bare W(110) slab, reaction Mo(MeCp)(CO)2(NO) → O* + C8H7MoNO2* (Mo(MeCp)(CO)2(NO) = dicarbonyl(methylcyclopentadienyl)(nitrosyl)molybdenum) at a full inhibitor layer of acetic acid (bound by AcOH → C2H3O2* + ½ H2; 7.4 per nm²), less one molecule per cell,, 1.48 nm² supercell; rev-vdW-DF2//r²SCAN+rVV10 (remark: not checked against measurements); saddle-point energy relative to the isolated reactants 1.43 eV; activation barrier from the adsorbed state 1.85 eV
a-HfO2 with an OH site density of 6.7 sites/nm², reaction MoCl5 → MoCl4* + Cl* at a full inhibitor layer of acetylacetone (enol) (bound by Hacac + OH* → C5H7O2* + H2O; 3.3 per nm²), less one molecule per cell,, 1.19 nm² supercell; r²SCAN+rVV10 (remark: not checked against measurements; one patch of a glass that a learned potential made; the top may be a constrained point on the way into the layer); saddle-point energy relative to the isolated reactants -0.26 eV; ΔETS, inhibited minus uninhibited surface, each at its best site 2.32 eV
a-Ta2O5 with an OH site density of 4.7 sites/nm², reaction Ru(tmm)(CO)3 → Ru(tmm)(CO)2* + CO (Ru(tmm)(CO)3 = tricarbonyl(trimethylenemethane)ruthenium) at a full inhibitor layer of acetylacetone (enol) (bound by Hacac + OH* → C5H7O2* + H2O; 3.1 per nm²), less one molecule per cell,, 1.27 nm² supercell; optB88-vdW//r²SCAN+rVV10 (remark: not checked against measurements; an unconfirmed saddle; one patch of a glass that a learned potential made; the slab has a lower form); saddle-point energy relative to the isolated reactants 0.49 eV; activation barrier from the adsorbed state 1.57 eV; ΔETS, inhibited minus uninhibited surface, each at its best site -0.05 eV
a-SiO2 with an OH site density of 4.1 sites/nm², reaction O-H* + Hf(OtBu)4 → O-Hf(OtBu)3* + tBuOH (Hf(OtBu)4 = tetrakis(tert-butoxo)hafnium) at a full inhibitor layer of acetic acid (bound by AcOH + OH* → C2H3O2* + H2O; 3.4 per nm²), 1.45 nm² supercell; optB88-vdW//r²SCAN+rVV10 (remark: not checked against measurements; an unconfirmed saddle; one patch of a glass that a learned potential made; the slab has a lower form); saddle-point energy relative to the isolated reactants -0.86 eV; activation barrier from the adsorbed state 0.72 eV
a-Al2O3 with an OH site density of 7.2 sites/nm², reaction O-H* + Ta(NMe2)5 → O-Ta(NMe2)4* + HNMe2 (Ta(NMe2)5 = pentakis(dimethylamido)tantalum), 1.11 nm² supercell; optB88-vdW//r²SCAN+rVV10 (remark: r2SCAN+rVV10 missed its lab check on barriers; one patch of a glass that a learned potential made; other bonds change too; the slab has a lower form); saddle-point energy relative to the isolated reactants -1.42 eV
wurtzite CoO(0001) with 5.7 bridging OH per nm² (a model of native cobalt oxide), reaction OH* + BuSH → SBu* + H2O (BuSH = butanethiol), 1.40 nm² supercell; optB88-vdW//r²SCAN+rVV10 (remark: r2SCAN+rVV10 missed its lab check on barriers; this method nearly closes the oxide's gap); saddle-point energy relative to the isolated reactants -1.12 eV
Si32P4O74 supercell representing PSG with Si/P = 8, reaction Si-O + HCl → Si-Cl + H-O of one molecule with one Si-O bond, for one 1.63 Å Si–O bond chosen for its low-energy transition state, attacked Si coordinated by 4 O, leaving O by 2 Si, Si–O–Si angle 127°; PBE0-D3(BJ) on r²SCAN+rVV10 geometries (remark: barely checked against measurements; the glass is a bond-switching model; probably about 0.2 eV too low, to judge by coupled cluster on molecules); ΔE‡ (relative to the separated gas molecule and glass) 0.64 eV; energy barrier relative to the most stable pre-reaction complex at the bond 1.00 eV
bare Ru(0001), reaction AlMe2(OiPr) → AlMe(OiPr)* + Me* (AlMe2(OiPr) = isopropoxodimethylaluminium) at a full inhibitor layer of aniline (bound by aniline → C6H6N* + ½ H2; 1.9 per nm²), less one molecule per cell,, 1.57 nm² cell; optB88-vdW//r²SCAN+rVV10 (remark: not checked against measurements; from a constrained structure, not a true saddle); saddle-point energy relative to the isolated reactants -2.16 eV